Simulation summary

r2SCAN meta-GGA gives MoSi2 (P6222) (C40 structure, in shear on (0001) along [-12-10], other stresses relaxed) (remark: not checked against measurements; treated as a metal, though r2SCAN gives it a small gap) an engineering shear strain at the peak stress of 21 %.
RPBE predicts that TiSi2 (P6222) (C40 structure, in shear on (0001) along [-12-10], other stresses relaxed) (remark: not checked against measurements; in r2SCAN an instability sets in before the peak) has an engineering shear strain at the peak stress of 26.7 %.